DFT results

With r2SCAN, we obtain for BaRu2Si2 (Fddd) an interband ε2 (3 eV) of 9.9 and an interband ε2 (5 eV) of 6.9.

With r2SCAN, we obtain for LaPd6B (R-3m) an interband ε2 (0.5 eV) of 34, an interband ε2 (0.75 eV) of 22, an interband ε2 (1 eV) of 22, an interband ε2 (1.25 eV) of 32, an interband ε2 (1.5 eV) of 28 and an interband ε2 (2 eV) of 16.

With r2SCAN, we obtain for CoGaU (P-62m) an interband ε2 (0.5 eV) of 52, an interband ε2 (0.75 eV) of 40, an interband ε2 (1 eV) of 36, an interband ε2 (1.25 eV) of 41, an interband ε2 (1.5 eV) of 37 and an interband ε2 (2 eV) of 29.

With r2SCAN, we obtain for ordered LaPt2Ge0.5Si1.5 (P-4m2) an interband ε2 (3 eV) of 9.8 and an interband ε2 (5 eV) of 8.5.

With r2SCAN, we obtain for Y2Ir3PtAl4 (P-4m2) an interband ε2 (0.5 eV) of 76, an interband ε2 (0.75 eV) of 37, an interband ε2 (1 eV) of 29, an interband ε2 (1.25 eV) of 22, an interband ε2 (1.5 eV) of 22 and an interband ε2 (2 eV) of 18.

With r2SCAN, we obtain for Hf2LaRh2 (I4/mmm) an interband ε2 (3 eV) of 15 and an interband ε2 (5 eV) of 11.

With r2SCAN, we obtain for V11Ru (Immm) an interband ε2 (0.5 eV) of 62, an interband ε2 (0.75 eV) of 26, an interband ε2 (1 eV) of 19, an interband ε2 (1.25 eV) of 20, an interband ε2 (1.5 eV) of 26 and an interband ε2 (2 eV) of 27.

With r2SCAN, we obtain for La2NiPd (P21/m) an interband ε2 (0.5 eV) of 39, an interband ε2 (0.75 eV) of 25, an interband ε2 (1 eV) of 18, an interband ε2 (1.25 eV) of 19, an interband ε2 (1.5 eV) of 21 and an interband ε2 (2 eV) of 20.

Calculations on AgPd2Ti (P4/mmm) with r2SCAN yield an interband ε2 (3 eV) of 29 and an interband ε2 (5 eV) of 6.1.

With r2SCAN, we obtain for Ag2Ca4Zn (R-3m) an interband ε2 (3 eV) of 4.5 and an interband ε2 (5 eV) of 2.7.

With r2SCAN, we obtain for Ir2RhTa3 (P4/mmm) an interband ε2 (3 eV) of 24 and an interband ε2 (5 eV) of 14.

Calculations on Ga3Mg2Zn (Fmmm) with r2SCAN yield an interband ε2 (3 eV) of 12 and an interband ε2 (5 eV) of 3.0.

With r2SCAN, we obtain for YRuPtGe2 (I-4m2) an interband ε2 (3 eV) of 10 and an interband ε2 (5 eV) of 9.8.

With r2SCAN, we obtain for Ca2NiAu3Al4 (P-4m2) an interband ε2 (3 eV) of 6.9 and an interband ε2 (5 eV) of 5.4.

With r2SCAN, we obtain for AgBa2BiO6 (Fm-3m) an interband ε2 (0.5 eV) of 15, an interband ε2 (0.75 eV) of 22, an interband ε2 (1 eV) of 18, an interband ε2 (1.25 eV) of 8.9, an interband ε2 (1.5 eV) of 6.9 and an interband ε2 (2 eV) of 6.2.

With r2SCAN, we obtain for NiRu5Ga6 (Immm) an interband ε2 (0.5 eV) of 66, an interband ε2 (0.75 eV) of 27, an interband ε2 (1 eV) of 15, an interband ε2 (1.25 eV) of 9.5, an interband ε2 (1.5 eV) of 9.4 and an interband ε2 (2 eV) of 13.